DFT-r2SCAN predicts that the 99Ru Mössbauer spectrum of Al8Ru (space group I4/mmm, tetragonal) has a chemical isomer shift of Ru relative to ruthenium metal of -0.31 mm/s, a Mössbauer quadrupole coupling of ruthenium of 0.16 mm/s, an electric field gradient Vzz at Ru of 2.07 ×10²¹ V/m² and an asymmetry parameter η of the Ru EFG tensor of 0.00.

DFT-r2SCAN gives Ir3Zr7 (space group P6_3mc, hexagonal) an elastic stiffness C11 of 185 GPa, an elastic stiffness C12 of 99.2 GPa, an elastic stiffness C13 of 100 GPa, an elastic stiffness C33 of 149 GPa and an elastic stiffness C44 of 34.8 GPa.

DFT-r2SCAN gives ScCuS2 (space group Pnma, orthorhombic) an avg. Bader charge (Cu) of 0.51 e, an avg. Bader charge (Sc) of 1.85 e and an avg. Bader charge (S) of -1.18 e.

DFT-r2SCAN predicts that NbON (space group C2/m) has an electron effective mass along b of 0.75 m_0, an electron mass 19° off the c-axis of 3.8 m_0 and a me* at 19° from the (100) plane normal of 5.7 m_0.